## TiRuCN (R3m, no. 160)
PBEsol results
electronic density of states near the Fermi level (within about 0.2 eV): 0.680 states/eV per atom
avg. Fermi velocity v_F: 2.373 10⁵ m/s

## ZnAl7 (R-3m)
PET-MAD-S 1.6 (machine-learned potential) results
lowest q = 0 optical phonon frequency ν_opt (minus sign if imaginary): 52.19 cm⁻¹